1. SiH₃CH₃(ads) → SiH₂CH₃(ads) + H(ads) on iPr-dad-precovered (0.6 nm⁻²) Co/Si-terminated CoSi(100), 1.56 nm² cell, iPr-dad: 1,4-diisopropyl-1,4-diazabutadiene: rev-vdW-DF2 TS Si···H distance (bond cleavage) 2.46 Å, ν‡ (magnitude of the imaginary frequency, fixed slab) 324 cm⁻¹, net atomic Bader charges summed over the adsorbate in the transition state -0.14 e, ΔZPE‡ (forward) -0.07 eV
2. reaction SiH₂I₂* → SiHI₂* + H* on Si-terminated MnP-type RhSi(011) (axes b < a < c) precovered with 12.6 Si per nm², 1.58 nm² of surface per periodic cell: rev-vdW-DF2 (remark: the search may have missed a lower arrangement of the layer) TS Si···H distance (bond cleavage) 1.58 Å, ν‡ (magnitude of the imaginary frequency, fixed slab) 93 cm⁻¹, net atomic Bader charges summed over the adsorbate in the transition state -0.28 e, ΔZPE‡ (forward) -0.06 eV